Calculations on the (10-10) surface of ScMoO2 (R-3m) (3.5 Å film) with r2SCAN (remark: doubtful: it includes the strain energy of another functional's geometry) yield a surface energy of 1.55 J/m2. Calculations on a manganese atom occupying a tantalum lattice site (Mn<sub>Ta</sub>) in D022 TaAl<sub>3</sub> (sublattice concentration 1/9) with r2SCAN yield a lattice constant a of 3.835 Å, a lattice constant c of 8.460 Å, a mean distance from the doped site to its 12 nearest neighbours of 2.779 Å and a change in volume per atom of -0.581 %. With r2SCAN, we obtain for neutral lithium in an interstitial position (Li<sub>i</sub>) in ilmenite CoMnO<sub>3</sub> (40-atom supercell) a largest shift of a host atom of 0.165 Å. With TASK, we obtain for ordered Cs<sub>0.5</sub>Rb<sub>0.5</sub>Sn<sub>2</sub>Br<sub>5</sub> (I422, tetragonal) an electron effective mass of 0.43 m_e. With LDA, we obtain for an isolated sheet of CuI an ionization potential of 5.00 eV. With r2SCAN, we obtain for the (100) surface of Ta<sub>2</sub>NbGa<sub>2</sub> (P4/mbm, tetragonal) (6.8 Å thick film) a density of states within about 0.2 eV of the Fermi level of 0.760 states/eV per atom. With HSE06, we obtain for BaSr<sub>4</sub>SnS<sub>6</sub> (C2/m, monoclinic) a volume of 28.0 Å³/atom. With HSE06, we obtain for the neutral nitrogen vacancy (V<sub>N</sub>) (site 3 of 6) in YSc<sub>4</sub>InN<sub>6</sub> (P3m1, trigonal) (36-atom supercell, referenced to the pure elements) (remark: doubtful: it includes the strain energy of another functional's geometry) a formation energy of 3.85 eV.